Calculated properties

crystal, symmetry, system, theory, remark, isotropic ¹³C hyperfine coupling constant [MHz], dipolar ¹³C hyperfine coupling constant T (A∥ = a_iso + 2T) [MHz]
diamond (C), -, "Sn_C-Mg_C, charge -1, spin 1/2, about C1 symmetry, nucleus: C with 3 C at 1.49 to 1.53 Å and 1 Mg at 2.00 Å, 2.14 Å from the atom with the most spin", r2SCAN on HSE06 geometries, in a test radical the isotropic part was over 25% off the all-electron value, 179, 35.4
3C-SiC, F-43m, "Ir on Si's site, 3C polytype, charge 0, spin 1/2, about Cs symmetry, nucleus: C with 4 Si at 1.88 to 1.89 Å, 4.77 Å from the atom with the most spin, mean of 2 alike, the highest in isotropic coupling's size of 4 such", r2SCAN on HSE06 geometries, probably depends on the cell's size; in a test radical the isotropic part was over 25% off the all-electron value, 16.0, 0.75